H interstitial near the interface of noncrystalline SiO2 on noncrystalline InGaZnO4 (model 2) (0.4 Å into the amorphous SiO2 from interface 2, bonded to 1 O at charge +1, bonded to 1 Zn at charge -1) was studied in DFT-r2SCAN (remark: one site in one model; one charge is only metastable; the H stays a proton, with its electrons on the stack's own atoms; its depth differs with its charge; the same calculation in HSE06 missed its lab check), where its (+1/0) charge transition level above the VBM of amorphous InGaZnO4 equals 3.64 eV.

Within DFT-r2SCAN, an In atom (bonded to 5 O; 2.91 Å from the defect) at interstitial H (charge -1; as a hydroxyl; nearest metals In at 2.6 Å, In at 2.7 Å, In at 2.8 Å, In at 2.9 Å and In at 2.9 Å) in a-In2O3 (remark: not checked against measurements; a learned potential made the glass; it may ionize in a larger cell; metals trap two of the electrons, and in HSE06 such forms are almost never as stable as charge +1; includes a lasting rearrangement of the glass; without the cell's charged background, about 0.2 eV higher per unit of positive charge; with the core hole its sign may differ) is found to have an initial-state ΔBE(In 1s) vs. the In mean in the defect-free film of 0.23 eV and an In 1s binding energy shift without final-state effects, relative to the same atom in the absence of the defect of 0.14 eV.

Within DD-RSH-CAM, Si substituting for Se in zinc selenide (ZnSe) is found to have a PL FWHM (300 K, hole capture, initial charge -1) of 0.36 eV.

Within DFT-r2SCAN, titanium nitride (TiN) in Fm-3m, no. 225 (under a constant hydrostatic pressure of 4 GPa) is found to have an a-axis lattice constant of 4.213 Å. In the lab, TiN (cubic, Fm-3m) at ambient pressure shows a = 4.24 Å (298 K).

the reaction Al(hfac)Cl* → AlCl* + hfac* on Al-terminated θ-CuAl2(001) (hfac: hexafluoroacetylacetonate) was studied in harmonic transition-state theory on rev-vdW-DF2 (remark: this method missed its lab check on barriers; the surface itself rearranges; DFT didn't follow the whole path), where its log10 of the reverse rate coefficient in s⁻¹ per surface site at 300 °C, for unit coverages of the reacting species equals 8.3.

Within LAK on r²SCAN geometries, a Zn atom (bonded to 4 O; 3.04 Å from the defect) at interstitial H (charge -1; as H on metal; nearest metals Zn at 1.6 Å, Zn at 1.7 Å, Zn at 3.0 Å, Ga at 3.1 Å and Zn at 3.2 Å) in a-InGaZnO4 (remark: such values missed their lab check; a learned potential made the glass; usually not the lowest form at this charge) is found to have a ⁶⁷Zn C_Q of 32.8 MHz.

Within rev-vdW-DF2, cyclo[CCHCHCHCH] adsorbed on Mo/Si-terminated tetragonal MoSi2(110) is found to have a smallest bond length between C of the adsorbate and Si of the surface of 1.90 Å, a smallest bond length between C of the adsorbate and Mo of the surface of 2.27 Å, a longest C-C bond length in the adsorbate of 1.45 Å and a d_C–H of the adsorbed species of 1.09 Å.

Tetraisopropoxohafnium adsorbed on a full inhibitor layer of aniline (bound by aniline → C6H6N* + ½ H2; 1.9 per nm²) on clean ruthenium (0001) surface (1.57 nm² cell, gas at 10 Pa) was studied in transition-state theory on optB88-vdW//r²SCAN+rVV10 (remark: not checked against measurements; with estimated vibrations), where its log10(equilibrium coverage) of the molecularly adsorbed species at 250 °C, as a fraction of sites and with reactions neglected equals 0.0.

Within RPBE//rev-vdW-DF2, the reaction Al(iPr-amd)Cl2* → Al(iPr-amd)Cl* + Cl* on Al/Ni-terminated NiAl(110) (iPr-amd: N,N'-diisopropylacetamidinate) (remark: the reactant is unbound in this method, so this means little) is found to have an ETS − EIS, with the adsorbed reactant as initial state of 0.11 eV.

Within r²SCAN+rVV10, the etch step (*N)SiF3 + H2O(g) → *NH + SiF3(OH)(g) (H2O breaking the last Si-N back bond; once the site has reacted with 2 HF; the site also has a dative bond to *NH2) on amorphous Si3N4 substrate covered with NH2 at 4.3 per nm² and NH at 4.3 per nm² (at the Si that starts bonded to F at 1.61, F at 1.61, F at 1.63, N at 1.73 and N at 2.15 Å, whose 1.73 Å bond breaks, 1.16 nm² cell) (remark: this method missed its lab check on barriers; its edge-sharing tetrahedra may be unusually reactive; one patch of a glass that a learned potential made; one site of one small amorphous model; the surface is metastable, as it has a lower form) is found to have a forward barrier from the adsorbed state of 1.15 eV, an ETS (relative to separated reactants) of 0.69 eV and a reverse barrier from the adsorbed products of 1.51 eV.

V_Al at the (112) APB in ruthenium aluminide (RuAl) in Pm-3m, no. 221 (with a shift of 1/2[11-1], after sliding sideways from the ideal structure) was studied in RPBE on r²SCAN geometries (remark: not checked against measurements), where its ΔE_seg (site adjacent to the fault plane, nearest position, negative = segregation favored) equals -1.853 eV.

CH4(ads) on PtSi(011) (b < a < c setting) with outermost Si layer was studied in detailed balance with unit sticking on r²SCAN+rVV10//rev-vdW-DF2 (remark: the same calculation in rev-vdW-DF2 missed its lab check on binding energies), where its log10 of the desorption rate constant in s⁻¹ at 200 °C equals 11.4, its log10 of the desorption rate constant in s⁻¹ at 300 °C equals 11.5 and its log10 of the desorption rate constant in s⁻¹ at 400 °C equals 11.5.

Within r²SCAN+rVV10, α-PbO2-type TiO2 co-doped with 1 Al on Ti sites and 1 Cl on O sites in 16 formula units (lowest arrangement found, stress-free, space group P1) (remark: not checked against measurements; the α-PbO2-type cell's phonons weren't tested) is found to have a smallest lattice constant of 4.563 Å, an intermediate lattice parameter of 4.900 Å, a largest lattice constant of 5.526 Å, a V/f.u. of 30.87 Å^3 and a maximum displacement from an ideal lattice site of 0.38 Å.

Within transition-state theory on r²SCAN+rVV10, the reaction O-[C4H12NSi]* + MoCl5 → O-MoCl4* + [C4H12NSi]Cl at a full inhibitor layer of bis(dimethylamino)dimethylsilane (bound by SiMe2(NMe2)2 + H* → SiC4H12N* + C2H7N; 2.1 per nm²), less one molecule per cell, on amorphous SiO2 film surface with an areal OH density of 4.1/nm² (1.45 nm² cell, gas at 10 Pa) (remark: not checked against measurements; one patch of a glass that a learned potential made; the reference layer relaxed to a lower form; the slab has a lower form; with estimated vibrations) is found to have a log10(A / s⁻¹) for the reaction from the adsorbed state at 400 °C of 13.2 and a log10 k_fwd (k_fwd in s⁻¹, adsorbed reactant) at 400 °C of -3.9.

Within HSE06 on r²SCAN geometries, an H atom (of a hydroxyl; nearest O at 0.974 and 2.15 Å; its O has Ga at 1.92 Å (which has 4 O), Ga at 2.17 Å (4 O)) at interstitial H (charge -1; as a hydroxyl; nearest metals Ga at 2.3 Å, Zn at 2.4 Å, Ga at 2.5 Å, Ga at 2.6 Å and Ga at 2.7 Å) in a-GaZnO (Ga:Zn = 5:1) (remark: such values missed their lab check, which had only other elements; a learned potential made the glass; metals trap two of the electrons, and in HSE06 such forms are almost never as stable as charge +1; includes a lasting rearrangement of the glass) is found to have a ²H quadrupole coupling constant C_Q of 0.274 MHz and an asymmetry parameter η of the electric field gradient tensor of 0.06.

The etch step *Ga + *OH + HF(g) + H2O(g) → *Ga-F + H2O(g) + H2O(g) (HF turning OH into H2O, with H2O as the proton's relay) on GaN(0001) (0.75 ML OH + 0.25 ML H2O, occupying all Ga top sites) (1.05 nm² cell) was studied in rev-vdW-DF2//r²SCAN+rVV10 (remark: not checked against measurements; a barrierless path may exist; a lower path may exist; other bonds change too; the polar slab has an unscreened field; the surface is metastable, as it has a lower form), where its activation energy Ea, referenced to the adsorbed state equals 0.45 eV and its largest cumulative energy rise from any state to a later one on the reaction and desorption pathway equals 1.10 eV.